compound, symmetry, case, theory, remark, result
Ga₂TeSe₄, #87, temperature: 300 K, r2SCAN+rVV10, -, "lattice contribution to the thermal conductivity along a within one grain of size 100 nm 2.4 W m⁻¹ K⁻¹; κL along b in a single 100 nm grain 2.4 W m⁻¹ K⁻¹; single-grain lattice thermal conductivity κl (c axis, 100 nm grain) 3.8 W m⁻¹ K⁻¹"
MgSnVF₆, #163, -, r2SCAN+U, has imaginary modes, most negative phonon frequency -26 cm^-1; maximum phonon frequency 518 cm^-1; highest Γ-point LO phonon wavenumber 518 cm^-1